r2SCAN+rVV10 with HSE06 band edges gives a CaSe(100)/BaSe(100) stack a valence offset (film less substrate) of -0.0432 eV and a conduction offset (film less substrate) of 0.136 eV.

r2SCAN+rVV10 gives a PbS(100)/InAs(110) junction, coincidence cell 2 a work of separation of 0.581 J/m², a shortest distance across of 2.61 Å and an interface dipole of -0.890 eV.

HSE06 + spin-orbit coupling predicts that GaAs/ZnTe0.625Se0.375, (110) orientation, at the in-plane lattice constant of In0.3125Ga0.6875As (remark: this method failed a lab check: barrier for electrons) has an electron barrier from the first layer into the second of 0.751 eV.

r2SCAN+rVV10 with HSE06 band edges predicts that Fm-3m CaF2(110) on P-4m2 AlInP2(100) [zincblende (110)] has a valence offset (film less substrate) of -5.37 eV and a conduction offset (film less substrate) of 1.93 eV.

r2SCAN+rVV10 predicts that Ti6Ga3N2 (P63/mcm) (partner: Zn(0001)) has a work of adhesion to Zn(0001) by r2SCAN+rVV10 of 3.28 J/m² and a wetting ratio with Zn(0001) by r2SCAN+rVV10 of 2.76.

r2SCAN+rVV10 predicts that a HfC(100)/AlGaN2(100) [wurtzite (11-20)] junction, coincidence cell 2 (remark: this method failed a lab check: work of separation) has a work of separation of 1.37 J/m².

DFT-r2SCAN gives rocksalt TiC a net moment of 0.00 μB per atom.

r2SCAN+rVV10 gives R-3 Ba2BiSbO6(11-20) on P63/mmc MoSe2(0001) a work of separation of 0.351 J/m², a shortest distance across of 2.96 Å and an interface dipole of -0.160 eV.

DFT-r2SCAN gives YNiAl (P-62m) an energy given off on taking up solid Mg of 0.02 eV per Mg atom and a mass that the first step takes up as Mg of 46.4 %.

r2SCAN+rVV10 predicts that a SrCl2(111)/rhombohedral MoS2(0001) junction has a work of separation of 0.198 J/m², a shortest distance across of 3.30 Å and an interface dipole of -0.00970 eV.

r2SCAN+rVV10 gives a film of Ni(001) on Ga2O3(010) (β-gallia type) (remark: this method failed a lab check: a work of adhesion's change between two substrates) a work of separation of 2.52 J/m², a work of adhesion (at most twice the metal's surface energy) of 2.52 J/m² and a contact angle of 97.8 degrees.

a dielectric-dependent hybrid + spin-orbit coupling predicts that LaGaO3/KNbO3, (001) orientation, at the in-plane lattice constant of SrTiO3 (remark: this method failed a lab check: barrier for electrons) has an electron barrier from the first layer into the second of -2.73 eV.

r2SCAN+rVV10 predicts that Ti3CN (P3m1) has a density of 4.86 g/cm³, an energy above competing phases of 91 meV/atom, a cohesive energy of 6.72 eV/atom and a states at Fermi level of 0.44 per eV per atom.

r2SCAN+rVV10 with HSE06 band edges predicts that a CdCl2(0001)/PtS(101) stack has a valence offset (film less substrate) of -2.77 eV and a conduction offset (film less substrate) of 0.524 eV.

r2SCAN+rVV10 gives a Mo2C(101)/MgF2(100) junction a shortest distance across of 2.19 Å and an interface dipole of -0.0307 eV.

r2SCAN+rVV10 predicts that a Mo2C(101)/trigonal La2O3(01-11) junction has a shortest distance across of 2.10 Å and an interface dipole of 2.12 eV.